DFT results

monoclinic BiSbSeTe2 (P21/m), +0.8% biaxial strain in the (010) plane by PBE+D3(BJ) => unit-cell parameter a 7.446 angstrom, lattice parameter b 4.242 angstrom, c-axis lattice parameter 10.22 angstrom, density 7.049 g/cc, average distance from each atom to its closest neighbor 2.903 angstrom, shortest Sb nearest-neighbour distance 2.720 angstrom
ScCu2InO4 (C2/m) by PBEsol => unit-cell parameter a 11.59 angstrom, lattice parameter b 3.256 angstrom, c-axis lattice parameter 5.670 angstrom, density 5.521 g/cc, average distance from each atom to its closest neighbor 1.901 angstrom, ∠(a, c) of the conventional cell 99.56 deg